borophosphosilicate glass with three B and two P to 14 Si (modelled as Si28B6P4O75), reaction Si-O + CH3OH → Si-OCH3 + H-O of one molecule with one Si-O bond, at one 1.66 Å bond picked for a low transition state, with the attacked Si bonded to 4 O, and the leaving O to 1 P and 1 Si at an angle of 123° to the bond, in the product / r²SCAN+rVV10 (remark: the glass is a bond-switching model; other bonds change too) / separation between the Si under attack and the departing O: 3.08 Å / interatomic distance from the attacked Si center to the O of the reacting molecule: 1.63 Å / r(O_mol···H_transferred): 1.50 Å / r(leaving O···transferred H): 1.02 Å